[r2SCAN+rVV10] fluorinated α-Al2O3(0001), with 10.2 F per nm², ligand transfer F* + HBr → Br* + HF, which hands Br to a top Al atom (originally bonded to 2 O and 2 F), 1.37 nm² cell (remark: the starting site has a lower form): zero-point correction to the adsorption energy before reaction = 0.05 eV, zero-point correction to the reaction energy (from the separated reactants to the separated products) = 0.05 eV